Computed values

ωB97M-V/SMD//B3LYP-D4 predicts that the second transition state (TS2) for breaking the Si-N bond of the Si3N4 model cluster Si(NH2)3-NH2 with HF in water (4 further explicit waters, etchant at 1 mol/L, associative path; at this point: Si-N breaks) has a Si–N(leaving group) Wiberg bond index of 0.13, an IAO charge on the central Si atom of 1.83 e and an IAO charge q(N) of the leaving atom of -0.84 e.
hybrid DFT (HSE06) predicts that O vacancy close to the Ge(001)/GeO2 interface (0.4 Å from interface 1 in a-GeO2, coordinated by 2 Ge) (remark: one site in one model) has a total spin magnetization in charge state +2 of 0.00 Bohr magnetons and a d_min(Ge–Ge) across the vacancy, q = +2 of 5.22 Å.
harmonic transition-state theory on RPBE//rev-vdW-DF2 predicts that the reaction Ru(CH2CHCHCH2)(PhEt)* → Ru(CH2CHCHCH2)* + PhEt* on Ru(0001) precovered with 7.5 H per nm² (1.59 nm² cell, PhEt: ethylbenzene) (remark: a bond is so stretched that an adsorbate may be little more than its pieces; may be too fast, as any rise to the separated fragments isn't counted) has a log10(k_f/s⁻¹) at 200 °C of 12.8, a log10(k_f/s⁻¹) at 300 °C of 12.8 and a log10(k_f/s⁻¹) at 400 °C of 12.8.
HSE06 on r2SCAN+rVV10 geometries gives zinc blende Al0.75Sc0.25N with C on 4.17% of the anion sites and O on 4.17% of the anion sites (relaxed lattice parameters and positions (zero stress), one Al36Sc12C2N44O2 SQS, no configurational averaging) (remark: this method missed its lab check) a calculated bandgap (counting any defect levels) of 3.1 eV.
r2SCAN+rVV10 gives a freestanding (001)-oriented Hf0.5Zr0.5O2 thin film 6 cation layers thick, cut from the ferroelectric orthorhombic Pca2_1 phase (polar axis c, Hf and Zr in alternating planes, 1×2 cell, with 2 OH⁻ on the positive face and 2 H⁺ on the negative face, doped with 2 Ga for Hf and 1 O vacancy per 53 Å² cell, dopants in the outermost cation layer at the positive face) (remark: not checked against measurements) a solution energy per Ga, taking up β-Ga2O3 and giving off monoclinic HfO2 of 0.106 eV per Ga.
r2SCAN ΔSCF on r2SCAN+rVV10 geometries predicts that an O atom (in ClMoO2; bonded to Mo; one of 2 alike) of the adsorbed product of the step C-H* + MoO2Cl2 → C-MoO2Cl* + HCl on diamond(111) face saturated with one H per topmost C atom (surface concentration Γ = 1.14 nm⁻²) (remark: its lab check passed, but had no case like this; the product may have lower forms; less sure, as electrons probably drifted into a level that the hole pulls down) has a binding energy E_b of the oxygen 1s level with respect to the vacuum level of the surface without adsorbates (calibrated to one measured line) of 534.96 eV.
r2SCAN with semicore states gives an O atom (bonded to 4 In at 2.11 to 2.24 Å) in amorphous oxide of In and Zn in the atomic ratio 1:3 (sample 6, generated by quenching, no defect introduced) (remark: such values missed their lab check; a learned potential made the glass) a ¹⁷O quadrupole coupling constant (C_Q) of 2.21 MHz.
PBEsol on HSE06 geometries gives Mg replacing Hf next to Si replacing Hf (Mg_Hf–Si_Hf) in ferroelectric orthorhombic hafnium oxide (charge -3, spin 1/2, about C1 symmetry, nucleus: O with 1 Si at 1.67 Å, 1 Mg at 2.11 Å and 1 Hf at 2.14 Å, 1.67 Å from the atom with the most spin) (remark: the electron may be partly the host's own) an isotropic ¹⁷O HFCC of -40.0 MHz, a ¹⁷O anisotropic hfi parameter (A∥ − a)/2 of -9.43 MHz and an atomic spin population (Voronoi partitioning) of 0.057 electrons.
spin-polarized r2SCAN+rVV10 on geometries relaxed without spin predicts that a shorted capacitor of tetragonal (P42/nmc) HfO2 (100) between O-ended RuO2(100) electrodes (8 cation planes thick, clamped to the polar phase's lattice, pseudocubic indices, fourfold axis in the plane along the polar phase's long axis, rutile RuO2 strained to fit the film, abrupt single-domain model) (remark: the same calculation in HSE06 missed its lab check; the film's middle turned polar; an electrode reconstructed) has a conduction band offset from the electrode Fermi level, mean of both interfaces of 3.04 eV and a two-interface average hole barrier Φ_h of 1.93 eV.
DFT (r2SCAN) gives S diffusion along the coincidence interface of Cu(111) with C-terminated 3C-SiC(-1-1-1) (matched at 13:9 surface cells, rotated by 13.9°, SiC strained by -1.4% and -1.4%) (remark: this method missed its lab check; an idealized interface; may depend on the cell's width) a migration energy of the S–vacancy pair on Cu sites along [-101] of 1.60 eV and a migration energy of the S–vacancy pair on Cu sites along [1-21] of 1.60 eV.
DD-PBE0 on HSE06 geometries gives Al on Hf's site next to La on Hf's site in HfZrO4 (Pc) (polar orthorhombic phase, Hf and Zr in alternate (001) planes, charge -1, spin 1/2, about C1 symmetry) (remark: this charge is never the stable one) a total net spin on aluminum atoms of -0.01 electrons, a total net spin on hafnium atoms of 0.00 electrons, a total net spin on lanthanum atoms of 0.01 electrons, a total net spin on oxygen atoms of 1.01 electrons and a total net spin on zirconium atoms of -0.01 electrons.
PBEsol (partly with r2SCAN force constants) + T-matrix and Boltzmann transport predicts that Se replacing O (Se_O) in β-gallium oxide (C2/m) (3-coordinated O site (2 octahedral Ga neighbours), q = +2, off-center Se, phonon–free-carrier scattering excluded, N_defect = 1×10²⁰ cm⁻³, T = 300 K, RTA) (remark: the same calculation in r2SCAN missed its lab check on dopants that give free carriers; the defect's scattering is probably a little low) has a cut-off frequency below which phonon modes account for 50% of the lattice heat conduction of 2.0 THz and a phonon mean-free-path threshold below which 50% of heat conduction occurs of 51 nm.
PBEsol ΔSCF on r2SCAN geometries gives O replacing As next to Si replacing Al (O_As–Si_Al) in zinc-blende aluminum arsenide (charge 0, atom: Al with 1 O at 1.89 Å and 3 As at 2.46 to 2.52 Å, 1.9 Å from the defect) (remark: such values missed their lab check, which had only other elements; one k-point can split like atoms by about 0.3 eV) an Al 2p BE shift vs. pristine crystal of 0.75 eV.
r2SCAN+rVV10 predicts that an O atom (in ClMoO2; bonded to Mo) of reacted MoO2Cl2 (split into ClMoO2 (on O and Zn) and Cl (on Zn)) on bare w-ZnO(10-10) (surface concentration Γ = 0.75 nm⁻²) (remark: other products may be lower) has an O–Mo bond length of 1.67 Å and a height h above the top non-H atom of the adsorbate-free slab of 2.7 Å.
transition-state theory on r2SCAN+rVV10 predicts that the reaction Si-O + CH3OH → Si-OCH3 + H-O of one molecule with one Si-O bond in carbon-bridged OSG (SiCOH) with bridging CH2:O = 1:3 (model Si32C16O48H32) (breaking one 1.63 Å bond, chosen for its low saddle-point energy, between an attacked Si with 4 O ligands and a leaving O linking 2 Si at an angle of 134°) (remark: not checked against measurements; the glass is a bond-switching model; may be several orders of magnitude too high; no tunnelling or back reaction) has a base-10 logarithm of the unimolecular rate constant in s⁻¹ for reaction of the pre-reactive complex at 25 °C of -10.0 and a base-10 logarithm of the per-bond reaction rate in s⁻¹ under equilibrium with the gas phase (p = 1 bar, T = 25 °C) of -10.1.
rev-vdW-DF2 gives a supported Ta_6 cluster on a single layer of MoSe2 (no chemical reaction with the support) (remark: the same calculation in r2SCAN+rVV10 missed its lab check; rests on an intact structure that is metastable against reacting with the surface; the flat form isn't level) a total energy difference, heaped or upright configuration minus flat-lying configuration of -3.95 eV.